* bare In0.25Ga0.75N(10-10), reaction Ga(CH3)3(g) → Ga(CH3)2* + CH3* (dissociative adsorption; Ga(CH3)2 goes to the N atom and CH3 to the Ga atom) at two bonded surface atoms (bare Ga and bare N), in-plane supercell area 1.39 nm²: RPBE//r2SCAN+rVV10 (remark: not checked against measurements; one random arrangement of the alloy) adsorption energy of the reactant before it reacts (negative values mean binding) -0.40 eV, reaction energy relative to the separated reactants -1.26 eV
* H-covered InN(0001), reaction SiH2Cl2(g) + H* → SiH2Cl* + HCl(g) (exchange with a surface group; the molecule's Cl atom bonds to the surface group's H atom, and the rest of the molecule stays on the surface) at a surface In atom, H on three top atoms in four, 1.30 nm² cell: ωB97M-V//r2SCAN+rVV10 (remark: not checked against measurements) adsorption energy of the reactant before it reacts (negative values mean binding) -0.76 eV